Calculated properties

formula  case  functional  remark  result
amorphous InGaZnO4 of low density (5.24 g/cm³)  O atom (bonded to 2 In and 1 Ga; to 2 In, 1 Ga and 1 Zn without the defect; 3.08 Å from the defect) at interstitial H (charge +1; as a hydroxyl; nearest metals In at 2.4 Å, In at 2.6 Å, Ga at 2.9 Å, Ga at 3.0 Å and Zn at 3.2 Å)  HSE06 on r2SCAN geometries  such values missed their lab check; a learned potential made the glass  ¹⁷O NMR quadrupolar coupling parameter C_Q 2.76 MHz
In-Ga-Zn oxide (amorphous, 1:3:6 metal atomic ratio)  O atom (bonded to 1 In, 1 Ga and 1 Zn; to 1 In, 1 Ga and 2 Zn without the defect; 3.86 Å from the defect) at interstitial H (charge -1; as a hydroxyl; nearest metals Zn at 2.4 Å, Zn at 2.5 Å, Zn at 2.6 Å, Ga at 2.6 Å and Zn at 3.0 Å)  HSE06 on r2SCAN geometries  such values missed their lab check; a learned potential made the glass; metals trap two of the electrons, and in HSE06 such forms are almost never as stable as charge +1; includes a lasting rearrangement of the glass  ¹⁷O NMR quadrupolar coupling parameter C_Q -3.88 MHz
In-Ga-Zn oxide (amorphous, 2:1:1 metal atomic ratio)  O atom (bonded to 2 In and 2 Ga at 1.88 to 2.51 Å), defect-free, melt-quenched sample 4  r²SCAN  such values missed their lab check; a learned potential made the glass; the sign means little, as η is near 1  ¹⁷O NMR quadrupolar coupling parameter C_Q 2.72 MHz; EFG asymmetry parameter η 0.98